Computed values

r2SCAN meta-GGA predicts that Ru9O10 [P-1] has an E_f of -0.4 eV per atom.

DFT (PBEsol) gives PdPt4Ni3 [I4/mmm] (under biaxial strain of +1% in the (110) plane) a near-Fermi-level density of states (DOS, window half-width ≈ 0.2 eV) of 1.527 states/eV per atom, a DOS spin polarization near E_F of -35.35 %, a largest on-site spin moment of 0.751 μB, an energy relative to the unstrained structure of 3.167 meV per atom and a mean biaxial stress (tension positive) of 3.852 GPa.